Q: What does r2SCAN give for Pd5InTe (P4/mmm)?
A: The shear modulus is 37.7 GPa, the Young's modulus is 104 GPa, the Poisson ratio is 0.38, the density is 10.5 g/cm³, the hydrostatic bulk modulus is 138 GPa and the universal anisotropy index is 1.1.

Q: What does r2SCAN+rVV10 shifted to the HSE06 gap give for C8H12Cl2O4 (P21/c)?
A: The onset of direct absorption at 1 per μm is 7.04 eV, the calculated onset above band gap is 0.04 eV, the onset of direct absorption at 10 per μm is 7.49 eV, the direct absorption at 589 nm is 0.00 per μm and the efficiency of an ideal solar cell 0.5 μm thick by direct absorption is 0.0 %.

Task: estimate the r2SCAN+SOC result for CsPbAsBr6 (P312).
Answer: r2SCAN gap with the coupling 2.85 eV

Task: estimate the r2SCAN result for NiPd9Pt2 (P4/mmm).
Answer: resistivity times mean free path along worst axis 8.77 ×10⁻¹⁶ Ω m² and spin polarisation of current 11 %

Q: What does r2SCAN give for K2BaCeO4 (P2/m)?
A: The field gradient Vzz (Ba) is -24.1 ×10²¹ V/m², the field gradient's asymmetry (Ba) is 0.91, the quadrupole coupling size (Ba) is 137 MHz, the highest NQR line (Ba) is 77.6 MHz, the field gradient Vzz (Ce) is 22.2 ×10²¹ V/m² and the field gradient's asymmetry (Ce) is 0.50.

Task: estimate the r2SCAN+rVV10 result for LuAgTe2 (P-3m1).
Answer: electron density of states mass 2.4 m_e, effective density of conduction states at 300 K 9.1e+19 per cm³, distance to the next conduction band 1.16 eV, hole mass 0.29 m_e, hole density of states mass 0.63 m_e and effective density of valence states at 300 K 1.2e+19 per cm³

Q: What does r2SCAN+rVV10 give for C17H15NO4 (P-1)?
A: The electrons per atom (filled shells, C 2p) is 2.7, the band centre from the valence band top (filled shells, C 2p) is -5.38 eV, the electrons per atom (filled shells, H 1s) is 0.7, the band centre from the valence band top (filled shells, H 1s) is -5.90 eV, the electrons per atom (filled shells, O 2p) is 4.5 and the band centre from the valence band top (filled shells, O 2p) is -4.53 eV.

Task: estimate the r2SCAN result for Au2Ga (Cmc21).
Answer: unscreened plasma energy of free electrons 4.20 eV, least unscreened plasma energy over polarisations 3.89 eV, plasmonic quality −ε1/ε2 at 633 nm 0.71, sunlight absorbed by an opaque piece 26 %, daylight through a 10 nm film 15 % and width of hyperbolic range 0.00 eV